Simulation summary

Task: estimate the r2SCAN+rVV10 result for an inhibitor layer of tris(dimethylamino)(methyl)silane (bound by SiMe(NMe2)3 → SiC7H20N3* + ½ H2) on bare (100) face of TiN (surface cell area 1.78 nm², 0.6 molecules nm⁻²) (remark: its electronic state is in doubt; this layer may not form).
Answer: ⟨d(C–Ti)⟩ for bonds to the surface 2.21 Å, ⟨d(N–Ti)⟩ for bonds to the surface 2.44 Å, mean Bader charge of the largest adsorbed fragment of a molecule -0.61 e and dipole moment change per cell with respect to the uninhibited surface (positive end outward = positive) 0.37 e Å